Simulation summary

crystal  method  closest atomic contact across the interface [Å]  interface dipole [eV]
fcc Ag(100) grown on tetragonal Cu2HgSiTe4(110), lattice match 3  r2SCAN+rVV10  2.61  -0.764
hexagonal PtSn(10-10) grown on rhombohedral AlF3(11-20)  r2SCAN+rVV10  2.78  0.0144
hexagonal Re(0001) grown on rhombohedral AgScO2(11-20), lattice match 4  r2SCAN+rVV10  2.03  1.66
fcc Au(100) grown on orthorhombic SrHfO3(010)  r2SCAN+rVV10  2.36  1.23
Fm-3m Co2FeSi(100) on P4mm BaTiO3(100), fit 2  r2SCAN+rVV10  1.90  -0.746
tetragonal Y2BiO2(001) grown on tetragonal InGaP2(100) [zincblende (110)], lattice match 2  r2SCAN+rVV10  2.76  -1.05
cubic Ca(110) grown on orthorhombic CaNb2O4(010), lattice match 2  r2SCAN+rVV10  2.23  1.42
Fm-3m Cu(111) on Ibam SiSe2(100), fit 4  r2SCAN+rVV10  2.46  0.934